trigonal HgZn3S2Se2 (P3m1) was studied in Stillinger-Weber (force field), where its incompressibility equals 75 GPa. Within PET-OMat-S (machine-learned potential), orthorhombic Nb2V3Cr (Cmmm) is found to have a speed of sound (shear waves, polycrystal) of 1.448 km/s and an elastic-constant Debye temperature TD of 200.1 K. Within r2SCAN+SOC, CrTiCN (R3m) (at 7.5 GPa) is found to have a net magnetization of 0.62 μ_B/atom. Within SevenNet-l3i5 (machine-learned potential), tetragonal Hf2Zr4Ni5Ru (I4mm) is found to have a heat of formation of -0.44 eV per atom. Within BEEF-vdW, trigonal HfTiSe2Te2 (P-3m1) (uniaxially strained by +1.5% along [11-20], zero transverse strain) is found to have a DOS within ~0.2 eV of EF of 0.485 states/eV per atom, an E_strained − E_unstrained of 1.191 meV atom⁻¹ and a uniaxial stress (tension positive) of 1.140 GPa. Within DFT (PBEsol), tetragonal Ta7NbPt4 (I4mm) is found to have an incompressibility of 233 GPa. rhombohedral Al5P3Bi2 (R3m) was studied in DFT (PBEsol), where its DOS within ~0.2 eV of EF equals 0.105 states/eV per atom, its G_Hill equals 29.05 GPa, its Hill Young's modulus EH equals 75.37 GPa, its elastic stiffness coefficient c11 equals 102.8 GPa, its elastic stiffness coefficient c12 equals 42.81 GPa and its elastic stiffness coefficient c13 equals 35.36 GPa. MgCdSi2SbAs3 (P1) was studied in PET-OMAD-S (machine-learned potential), where its heat of formation equals -0.13 eV per atom. Within rVV10, trigonal HfZrS3Te (P3m1) is found to have a lowest zone-centre optic mode frequency (negative when imaginary) of 19.63 1/cm. Within TPSSh, monoclinic K2PbHfTe4 (P2/m) is found to have a calculated bandgap of 0.88 eV. Within r2SCAN meta-GGA, tetragonal RbAg2H2F (I4/mmm) is found to have a lowest zone-centre optic mode frequency (negative when imaginary) of -660.7 1/cm. rhombohedral SbScF6 (R-3) was studied in PET-MAD-S 1.6+D3(BJ) (machine-learned potential) (remark: doubtful: it relaxed to a cell whose proportions differ from the given one's by over 8%), where its lowest zone-centre optic mode frequency (negative when imaginary) equals 75.44 1/cm.